Computed values

- Cu2SnCl6 [R-3]: PET-OMat-S+D3(BJ) (machine-learned potential) K_0 21 GPa